When ThBC (space group I4₁/amd, No. 141) is calculated with DFT (r2SCAN), the magnetic moment is 0.00 μB per atom. When MnReBr6 (space group P-62m) is calculated with r2SCAN+U, the magnetic moment is 0.00 μB per atom. When Li₂MnN₂ (space group I4₁/amd, No. 141) is calculated with DFT (r2SCAN), the volume is 7.8 Å³ per atom. When La2AgInSe3S2 (space group Cmc21) is calculated with r2SCAN+rVV10, the shear modulus is 21 GPa and the Young's modulus is 58 GPa. We ran DFT (PBE) on MgZn2-type EuMg₂ and found that its shear modulus is 19 GPa and its Young's modulus is 45 GPa. When YBe₂F₇ (space group Cmmm, No. 65) is calculated with DFT (PBE), the magnetic moment is 0.00 μB per atom. We ran DFT (r2SCAN) on LiGaF₄ (space group P3, No. 143) and found that its magnetic moment is 0.00 μB per atom. When LiMg₂AlO₄ (space group Fmmm, No. 69) is calculated with DFT (r2SCAN), the magnetic moment is 0.00 μB per atom. When Au₂Ga (space group Cmc2₁, No. 36) is calculated with DFT (r2SCAN), the formation energy is -0.14 eV per atom. We ran hybrid DFT (HSE06) on Ba4XeF14 (space group I4) and found that its calculated least direct gap is 4.26 eV, its calculated band gap with spin-orbit coupling is 3.94 eV, its density is 4.88 g/cm³ and its energy above competing phases is 40 meV/atom. We ran r2SCAN+rVV10 on Li₂HgSc₂Te₅ (space group R3m, No. 160) and found that its volume is 27.3 Å³ per atom. We ran r2SCAN+rVV10 on MgHfF6 (space group Fm-3m) and found that its magnetic moment is 0.00 μB per atom. We ran DFT (PBE) on YNi₅ (space group P6/mmm, No. 191) and found that its bulk modulus is 150 GPa. When NaLaCoWO6 (space group P21) is calculated with r2SCAN+U, the formation energy is -2.53 eV per atom. When CaRu₃B₂ (space group P6/mmm, No. 191) is calculated with DFT (PBEsol), the density is 7.83 g/cm³ and the states at Fermi level is 1.00 per eV per atom. We ran r2SCAN+rVV10 on NaBO2 (space group P21/c) and found that its density is 2.71 g/cm³, its energy above competing phases is 38 meV/atom and its cohesive energy is 5.71 eV/atom. Measurements on NaBO2 (phase not stated) find a density of 2.46 g/cm³ (298 K, hexagonal crystals). When RaPbBr₄ (space group R3̄m, No. 166) (start: r²SCAN) is calculated with GW (G₀W₀@r2SCAN), the calculated band gap is 5.49 eV. We ran r2SCAN+D3 on Ti2N2BrCl (space group Pmmn) and found that its density is 3.81 g/cm³ and its energy above competing phases is 3 meV/atom. When AgFe₂OF₅ (space group Imma, No. 74) is calculated with r2SCAN+U, the density is 4.02 g/cm³ and the energy above competing phases is 84 meV/atom. We ran hybrid DFT (HSE06) on TmBi₂O₄Cl (space group P4/mmm, No. 123) (remark: 4f levels left out) and found that its calculated least direct gap is 2.77 eV. We ran r2SCANh on Li₃ZnAlS₄ (space group Pna2₁, No. 33) and found that its formation energy is -1.38 eV per atom. When AlSe (space group R3m, No. 160) (start: r²SCAN) is calculated with G₀W₀@r2SCAN, the least direct gap by G0W0 from r2SCAN is 3.49 eV and the excess of the least direct gap over the band gap by G0W0 from r2SCAN is 1.09 eV. We ran DFT (r2SCAN) on Ba₃In₂Sn₂ (space group P4₂/mnm, No. 136) and found that its density is 5.28 g/cm³, its cohesive energy is 3.19 eV/atom and its states at Fermi level is 0.49 per eV per atom. When LiMnVO₄ (space group Cmcm, No. 63) (gap: HSE06, wavelength: 589, thickness: 500) is calculated with an independent-particle absorption spectrum (r2SCAN+U, shifted to HSE06's gap), the Abbe number is 15.7.